{"formula": "hexagonal Sc4C2SbP", "sg": "#187", "case": "As replacing Sb, substituted fraction x = 1/4", "xc": "LDA", "DOS within ~0.4 eV of E_F [states/eV per atom]": 0.262}
{"formula": "Mn12Co4Al15Ge", "sg": "I4mm", "xc": "PBEsol", "DOS within ~0.4 eV of E_F [states/eV per atom]": 0.543, "spin polarization around the Fermi energy [%]": -31.47, "maximum local spin moment [μB]": 2.262}
{"formula": "(11-20)-oriented rhombohedral KClF2 surface", "sg": "#166", "case": "10.8 Å thick film", "xc": "LDA", "remark": "doubtful: it includes the strain energy of another functional's geometry", "E_surf [J m⁻²]": 0.19}
{"formula": "monoclinic Cr3Mo2C2", "sg": "#12", "xc": "r2SCAN", "atomic volume [Å³ per atom]": 10.4}
{"formula": "(11-20)-oriented rhombohedral In3Au3Sb surface", "sg": "#148", "case": "8.3 Å thick film", "xc": "r2SCAN", "remark": "doubtful", "DOS within ~0.2 eV of E_F [states/eV per atom]": 0.352}
{"formula": "cubic strontium nitride fluoride", "sg": "#227", "xc": "SevenNet-l3i5 (machine-learned potential)", "atomic volume [Å³ per atom]": 19.3}
{"formula": "(100)-oriented orthorhombic Pd4PtMg surface", "sg": "#65", "case": "7.8 Å thick film", "xc": "r2SCAN", "E_surf [J m⁻²]": 1.72}
{"formula": "tetragonal Sc4Ge2Sb", "sg": "#122", "xc": "optB88-vdW", "DOS within ~0.4 eV of E_F [states/eV per atom]": 0.774}
{"formula": "(11-20)-oriented rhombohedral Ru3V2Ge2 surface", "sg": "#160", "case": "6.2 Å thick film", "xc": "PBEsol", "calculated band gap [eV]": 0.00}
{"formula": "Mg2ZrO4", "sg": "I41/amd", "case": "Na substituting for Mg, 1 in 8", "xc": "LDA", "total spin magnetic moment of the cell [μB]": 0.971, "maximum local spin moment [μB]": 0.135}
{"formula": "rhombohedral SnGaCu", "sg": "#166", "xc": "HISS", "DOS within ~0.2 eV of E_F [states/eV per atom]": 0.301}
{"formula": "rhombohedral tin ditelluride", "sg": "#166", "case": "2D sheet, 1L", "xc": "r2SCAN+D3(BJ)", "remark": "doubtful: this method may have relaxed the cell to another structure than the given one", "DOS within ~0.2 eV of E_F [states/eV per atom]": 0.327}